First-principles data

We ran PET-OMat-S (machine-learned potential) on V₂Co₂SnSi (No. 115) and found that its energy of mixing from VCoSi and VCoSn in the F-43m structure is 43.04 meV/atom.